At the ωB97M-V/C-PCM//B3LYP-D4 with no outer waters and a literature proton hydration energy level, the aqueous-phase deprotonation step [NbOCl2(OH)(H2O)2] → [NbOCl2(OH)2(H2O)]⁻ + H⁺ (remark: the same calculation in ωB97M-V/SMD missed its lab check) shows a pKa value at 25 °C of -1.5.
At the ωB97M-V/SMD//B3LYP-D4 with 12 explicit outer waters level, the aqueous-phase deprotonation step [Cu(C6H4O2)(H2O)2] → [Cu(C6H4O2)(OH)(H2O)]⁻ + H⁺ (ligand, in any protonation state: catecholate) (remark: this method missed its lab check; the method's mean absolute error on like measurements is 1.6 log units; a ligand is largely a radical, so the oxidation state is only formal) shows a pKa value at 25 °C of 2.8 and a standard Gibbs free energy of reaction at 25 °C of 16.1 kJ mol⁻¹.